{"formula": "SnSi5", "sg": "Fmm2", "xc": "optB88-vdW", "computed gap between filled and empty levels [eV]": 0.183}
{"formula": "ordered Ge0.25Si0.75O2", "sg": "C2, #5", "case": "Ga_Si (site 2 of 2), 1 in 6", "xc": "SevenNet-l3i5 (machine-learned potential)", "substitution energy [eV]": 5.36}
{"formula": "Be3CdS3Se (11-20)", "sg": "R3m, #160", "case": "7.2 Å film", "xc": "r²SCAN", "surface energy [J/m2]": 0.22}
{"formula": "ordered Ga0.5Al0.5As0.75P0.25", "sg": "Fmm2, #42", "xc": "r²SCAN", "transverse speed of sound in a polycrystal [km/s]": 3.384, "elastic Debye temperature [K]": 397.8}
{"formula": "ordered Cd0.25Zn0.75S0.75Se0.25", "sg": "R3m, #160", "case": "Sb_Cd, 1 in 4", "xc": "HSE06@PBE", "computed widest gap near the Fermi level [eV]": 1.192, "computed gap between filled and empty levels [eV]": 0.807, "net spin moment of the cell [μB]": 1, "largest spin moment on one atom [μB]": 0.227}
{"formula": "HfTiC (11-20)", "sg": "R3m, #160", "case": "6.3 Å film", "xc": "LDA", "work function [eV]": 3.41}
{"formula": "ordered GaTe0.25Se0.75", "sg": "Cm, #8", "case": "nanosheet, 1 layer", "xc": "r2SCAN+D3(BJ)", "energy of formation [eV/atom]": -0.55}
{"formula": "InTe", "sg": "P-6m2, #187", "case": "nanosheet, 2 layers", "xc": "PBE+D3(BJ)", "mean distance to the nearest neighbour [Å]": 2.815, "height between the outermost atoms [Å]": 14.29, "mean spacing of the layers [Å]": 8.704}